Computed values

the aqueous conversion of [Sn(C6H6O7)(H2O)] (distorted seesaw, singlet, ligand bound by 1 alcohol OH and 2 carboxyl O, protonated at carboxyl O and coordinated alcohol O) to [Sn(C6H6O7)(H2O)] (seesaw, singlet, ligand bound by 1 alcohol O and 2 carboxyl O, protonated at carboxyl O ×2) (ligand, in any protonation state: citrate) was studied in r²SCAN-D4/SMD//B3LYP-D4 with no outer waters (remark: not checked against measurements), where its standard Gibbs energy change at 25 °C equals -2.2 kJ/mol.
Within rev-vdW-DF2//r²SCAN+rVV10, the etch step (*N)2(*NH)SiH + HF(g) → (*N)2(*NH)SiF + H2(g) (HF replacing H) on β-Si3N4(0001) with 6.0 Si-H and 6.0 NH per nm² (periodic slab with a lateral area of 1.50 nm²) (remark: not checked against measurements) is found to have an adsorption energy before reaction (negative if bound) of -0.48 eV, a reaction energy (from the separated reactants to the separated products) of -1.49 eV, a reaction energy (from the separated reactants to the adsorbed products, before desorption) of -1.56 eV and a desorption energy of the gaseous product of 0.07 eV.
Within LAK ΔSCF on r²SCAN geometries, an O atom (neighbours Ga at 1.85 Å (which has 4 O), Ga at 1.91 Å (5 O), Ga at 2.00 Å (5 O)) in gallium zinc oxide (amorphous, 5 Ga per 1 Zn) (quenched sample no. 4, free of defects) (remark: not checked against measurements; a learned potential made the glass) is found to have a core-level O 1s binding-energy shift (relative to its element's mean in the defect-free film) of -0.25 eV.
Within RPBE+D4, diffusion of the Si self-interstitial along the coincidence interface of tetragonal MoSi2(110) with two sheets of graphene (near-coincidence match of 4:13 surface cells, in-plane rotation 13.9°, misfit accommodated by straining graphene 2.1% and 1.8%) (remark: the same calculation in r2SCAN missed its lab check; an idealized interface; its electronic state is unsure; its dispersion energy is unsure) is found to have a migration barrier in the easiest direction minus the bulk's, plus the segregation energy of -3.41 eV.
Within r²SCAN molecular dynamics, one impact of a neutral 50 eV Ar atom on TiN(100) surface without adsorbates (incident at 55° from the normal, on a line that passes 1.00 Å from N at the top and 0.68 Å from Ti 0.2 Å below the top, slab at 0 K, depths below the host's highest atom, negative above it) (remark: one trajectory, not a mean) is found to have a kinetic energy of the projectile (at 0.8 fs) of 50.02 eV, a kinetic energy of the projectile (at 5 fs) of 50.02 eV, a kinetic energy of the projectile (at 9.2 fs) of 49.99 eV, a kinetic energy of the projectile (at 13.4 fs) of 49.93 eV, a kinetic energy of the projectile (at 17.6 fs) of 49.78 eV and a kinetic energy of the projectile (at 21.8 fs) of 49.12 eV.
fluorine incorporated in place of oxygen in the amorphous In2O3 network (at an O position whose bonds to In were 2.15, 2.17, 2.20 and 2.33 Å long before the defect was created) was studied in HSE06 hybrid DFT (remark: a learned potential made the glass; not checked against measurements; one site in one model), where its Fermi level, counted upwards from the conduction band minimum, at which the ion takes two electrons and parts into a neutral O vacancy and a distant ion (charge +1) equals 0.90 eV.
Within HSE06 ΔSCF on r²SCAN+rVV10 geometries, a C atom (bonded to H, N and C; C-N 1.35 Å, C-C 1.37 Å) of intact adsorbed pyridine on partially F-terminated AlN(0001) (three F to every four top Al atoms) (coverage 1.00 × 10¹⁴ cm⁻²) (remark: its lab check passed, but had no case like this; the slab has an unscreened polarization field; the slab's own field lowers the top's lines by roughly 0.55 eV against the substrate's; a bond of the surface opens) is found to have a core-level C 1s binding energy (from the vacuum level of the adsorbate-free surface, calibrated to one measured line) of 291.95 eV.
Zn2SnO4 (P4122) with Ce at 3.1×10²¹ cm⁻³ on 12.5% of Zn sites (r2SCAN cell dimensions of the dopant-free crystal, periodic neutral dopants on 4-coordinate sites with O ligands, spin-orbit effects excluded) was studied in TASK on r²SCAN geometries (remark: not checked against measurements), where its shift on doping of the fourth-lowest level into which the valence band edge splits (minority spin) equals -0.055 eV, its spectral weight of the fourth-lowest level into which the valence band edge splits (minority spin) equals 11 %, its shift on doping of the fifth-lowest level into which the valence band edge splits (minority spin) equals 0.015 eV and its spectral weight of the fifth-lowest level into which the valence band edge splits (minority spin) equals 40 %.
A defect pair of a Zn substitutional on Al and an Al vacancy in alpha-aluminium oxide (charge -2, spin 1, about C1 symmetry, nucleus: Zn with 6 O at 1.93 to 2.20 Å, part of the defect, 3.75 Å from the atom with the most spin) was studied in r²SCAN on HSE06 geometries, where its quadrupole coupling eQVzz/h of ⁶⁷Zn equals 17.6 MHz and its net spin on the atom (in its Voronoi cell) equals 0.044 electrons.
Within r2SCAN meta-GGA, substitutional Sn on the Si site at the Si-core 90° Shockley partial in carborundum [F-43m] (Burgers vector 1/6⟨112⟩, line along ⟨110⟩, glide plane (111), core structure: glide set, with the double-period reconstruction, one defect per 12.3 Å of line) (remark: this method missed its lab check in Si) is found to have a binding energy to the dislocation (positive if they attract, charge 0) of 0.93 eV.
An O atom (bonded to 3 Ga at 1.82 to 2.15 Å) in indium gallium oxide (amorphous, 1 In per 2 Ga) (quenched sample no. 6, free of defects) was studied in LAK on r²SCAN geometries (remark: such values missed their lab check; a learned potential made the glass), where its quadrupole coupling C_Q of ¹⁷O equals 5.33 MHz.
Within LAK + Landauer transport, substitutional Mg on the Al sublattice at the (211) twin boundary of θ-CuAl2 (solute coverage of 2.71 nm⁻²) (remark: the same calculation in r2SCAN missed its lab check on pure metals' clean boundaries; may include another fault beside the boundary; may not be converged) is found to have a specific resistance added to the clean boundary's of 0.124 fΩ m², a specific resistance of 1.07 fΩ m², a mean electron reflection probability of 50.0 % and a Landauer conductance per area of 0.4664 ×10¹⁵ S/m².
An In atom (neighbours O at 2.08, 2.12, 2.25 and 2.27 Å; H at 1.75 Å; nearest metal Ga at 3.28 Å; 1.75 Å from the defect) at an O vacancy with one H 2.9 Å away (charge -1; as H on metal; the missing O was bonded to 1 In and 2 Ga; the metals nearest to the vacant site are Ga at 1.4 Å, Ga at 1.6 Å, In at 2.2 Å, Ga at 2.8 Å and Ga at 3.5 Å) in amorphous In-Ga-Zn-O (In:Ga:Zn = 2:3:1) was studied in HSE06 on r²SCAN geometries (remark: such values missed their lab check, which had only other elements; a learned potential made the glass; metals trap two of the electrons, and in HSE06 such forms are almost never as stable as charge +1), where its quadrupole coupling C_Q of ¹¹⁵In equals -381 MHz and its field-gradient asymmetry η equals 0.08.
Within r²SCAN+rVV10, the reaction Si-Si + HBr → Si-Br + H-Si of one molecule with one Si-Si bond in hydrogenated a-Si containing 10 atomic percent hydrogen (represented by H12Si108) (at one 2.31 Å bond picked as typical, with the attacked Si bonded to 4 Si, and the leaving Si to 4 Si at angles of 100°, 103° and 109° to the bond, in the product) (remark: a learned potential made the glass; other bonds change too; the molecule splits at another bond first; the attacked bond doesn't fully break) is found to have a distance from the attacked Si to the leaving Si of 2.29 Å, a distance from the attacked Si to the molecule's Br of 2.81 Å, a distance from the molecule's Br to the transferred H of 3.27 Å and a distance from the leaving Si to the transferred H of 1.64 Å.
Within RPBE on r²SCAN+rVV10 geometries, a shorted capacitor of polar (Pca21) ZrO2 (001) between Ir(111) electrodes (8 cation planes thick, fcc Ir strained to fit the film, abrupt single-domain model, polarization counted from cubic fluorite) (remark: not checked against measurements; the electrode is strained by up to 6.2%) is found to have an out-of-plane electric field in the film (negative if it opposes the polarization) of 0.1 MV/cm.
the reaction SiH2I2* → SiHI2* + H* on Si-terminated CoSi2(111) precovered with 2.7 Me-amd per nm² (1.49 nm² cell, Me-amd: N,N'-dimethylacetamidinate) was studied in RPBE//rev-vdW-DF2 (remark: the layer has a lower arrangement that the search missed; the barrier may be too low, as DFT didn't follow the whole path), where its energy of the transition state relative to the gas-phase reactant equals 1.53 eV.